We ran PET-MAD-S 1.6 (machine-learned potential) on the (112̄0) facet of trigonal ordered In₀.₅Al₀.₅N in P3m1, No. 156 (5.0 Å thick) and found that its surface formation energy is 1.71 J/m2.
We ran DFT (PBEsol) on the (110) facet of tetragonal C2 Nb1 W1 in P4/mmm, No. 123 (4.4 Å thick) and found that its near-Fermi-level density of states (DOS, window half-width ≈ 0.2 eV) is 0.550 states/eV per atom.
We ran PET-OMat-S+D3(BJ) (machine-learned potential) on the P_Si defect (site 4 of 4) in tetragonal C8 Si5 Zr3 in P4̄, No. 81 (on 1 of 10 sublattice sites) and found that its energy of substitution is 0.80 eV.
We ran hybrid DFT (HSE06) on GeSi2N4 in Pm and found that its calculated largest spacing between adjacent energy levels near the Fermi level is 5.035 eV and its calculated E_gap (HOMO-LUMO) is 5.035 eV.
When the neutral V_Zr defect (site 2 of 2) in orthorhombic ordered Hf₀.₂₅Zr₀.₇₅O₂ in Amm2, No. 38 (24-atom simulation cell) is calculated with RPBE, the calculated largest spacing between adjacent energy levels near the Fermi level is 3.449 eV and the calculated E_gap (HOMO-LUMO) is 0.000 eV.
We ran DFT (PBE) on orthorhombic C3 Nb1 Ta1 W1 in Imm2, No. 44 and found that its near-Fermi-level density of states (DOS, window half-width ≈ 0.2 eV) is 0.401 states/eV per atom.
We ran DFT (r2SCAN) on the (11-20) surface of K4ZnP2 in R-3m (11.2 Å film) and found that its ionization energy is 2.73 eV.
When a free-standing 2D crystal of monoclinic Bi2 Sb2 Se3 Te3 in Cm, No. 8 (layer count 2) is calculated with DFT-LDA (remark: doubtful), the ionization energy is 5.39 eV.
We ran hybrid DFT (HSE06) on the neutral Cuᵢ defect in trigonal Si1 Sn5 in P3̄m1, No. 164 (36-atom simulation cell) (remark: doubtful) and found that its total magnetic moment per cell is 1 μ_B.
We ran r2SCAN+D4 on the (001) facet of beta-Li₂SO₄ in P2₁/c, No. 14 (8.0 Å thick) and found that its electron affinity (EA) is 0.89 eV.
We ran PET-OMat-S+D3(BJ) (machine-learned potential) on the neutral P_Sb defect in orthorhombic Al4 As2 P1 Sb1 in Pmm2, No. 25 (32-atom supercell, referenced to the pure elements) and found that its defect formation enthalpy ΔHf is -1.02 eV.
When the (110) facet of monoclinic In₂Ge₂O₇ (10.5 Å thick) is calculated with DFT (PBEsol), the mean NN distance is 1.831 Å, the slab thickness between the outermost nuclei is 9.792 Å and the minimum interatomic distance is 1.748 Å.
We ran DFT (PBEsol) on the (112̄0) facet of trigonal As2 Be2 Mg1 in P3̄m1, No. 164 (11.3 Å thick) and found that its ionization energy is 4.58 eV.
When Hf3ZrN4 in Pm-3m is calculated with DFT (r2SCAN), the transverse elastic wave velocity in the polycrystal is 3.690 km/s and the Debye temperature ΘD from the average sound velocity is 538.7 K.
We ran DFT (PBEsol) on monoclinic C2 Hf1 Si1 in Cm, No. 8 and found that its formation energy from the elements is -0.07 eV per atom.
We ran DFT (PBEsol) on Sr substituting for La in LaCrGe3 in P63/mmc (16.7% Sr) and found that its near-Fermi-level density of states (DOS, window half-width ≈ 0.4 eV) is 0.361 states/eV per atom, its spin polarisation near the Fermi level is -14.27 %, its total magnetic moment per cell is 8.322 μ_B and its largest atomic spin magnetic moment is 1.532 μ_B.